DFT results

DFT-PBEsol gives a neutral Al vacancy in YAl2 (space group Fd-3m) (24-atom cell, Al-rich) an energy of formation of 2.22 eV.
DFT (r2SCAN) gives a neutral vacancy on the Mg sublattice in MgPb$_3$Se$_4$ (space group R$\bar{3}$m) (32-atom cell, chemical potentials of the pure elements) an energy of formation of 3.64 eV.
SevenNet-0 (machine-learned potential) predicts that a neutral vacancy on the N sublattice (next to 3 Sc and 3 Y) in N$_5$Sc$_3$Y$_2$ (space group C2/m) (30-atom cell, chemical potentials of the pure elements) has an energy of formation of 3.84 eV.
DFT-PBE predicts that a neutral vacancy on the Si sublattice (site 2 of 2) in InO$_8$Si$_2$Ta (space group I$\bar{4}$m2) (36-atom cell, chemical potentials of the pure elements) has an energy of formation of 13.93 eV.
DFT (LDA) predicts that neutral antisite Si on the Ge sublattice (next to 4 Ge) in ordered Ge$_{0.4}$Si$_{0.6}$ (space group Cm) (Si-rich environment, 30 atoms per supercell) (remark: doubtful: it includes the strain energy of another functional's geometry) has an energy of formation of 0.10 eV.
SevenNet-0 (machine-learned potential) predicts that a neutral vacancy on the Ti sublattice (site 1 of 2) in ordered Ti$_2$In$_{0.5}$Al$_{0.5}$N (space group P$\bar{6}$m2) (32-atom cell, chemical potentials of the pure elements) has an energy of formation of 3.31 eV.
DFT (LDA) gives a neutral vacancy on the Al sublattice (next to 6 Al and 6 Nb) in AlCNbW (space group P$\bar{6}$m2) (32-atom cell, chemical potentials of the pure elements) (remark: doubtful: it includes the strain energy of another functional's geometry) an energy of formation of 3.20 eV.
DFT-PBEsol gives a neutral vacancy on the W sublattice in N$_2$VW (space group Imm2) (32-atom cell, chemical potentials of the pure elements) an energy of formation of 0.46 eV.
DFT-PBEsol predicts that neutral interstitial Ge in ordered Sn$_{0.5}$Ge$_{0.1}$Si$_{0.4}$ (space group Cm) (30-atom cell, chemical potentials of the pure elements) has an energy of formation of 1.29 eV.
DFT-PBEsol gives neutral interstitial N in In$_2$NP (space group P3m1) (36-atom cell, chemical potentials of the pure elements) an energy of formation of 1.95 eV.
rev-vdW-DF2 predicts that a neutral vacancy on the W sublattice in NbS$_3$TeW (space group P3m1) (24-atom cell, chemical potentials of the pure elements) (remark: doubtful: it includes the strain energy of another functional's geometry) has an energy of formation of 5.87 eV.
SevenNet-l3i5 (machine-learned potential) gives neutral H at an interstitial site in ordered InP$_{0.75}$Sb$_{0.25}$ (space group P$\bar{4}$3m) (32-atom cell, chemical potentials of the pure elements) an energy of formation of 0.73 eV.